DFT results

When SiH2I adsorbed on Ni-precovered (15.6 nm⁻²) Si-terminated NiSi2(111) (1.15 nm² cell) is calculated with rev-vdW-DF2, the smallest bond length between Si of the adsorbate and Ni of the surface is 2.31 Å, the shortest Si_ads–Si_surf distance is 2.92 Å, the smallest bond length between H of the adsorbate and Ni of the surface is 1.68 Å, the smallest bond length between I of the adsorbate and Ni of the surface is 2.59 Å, the r(Si–H) within the adsorbate is 1.62 Å and the r(Si–I) within the adsorbate is 2.60 Å.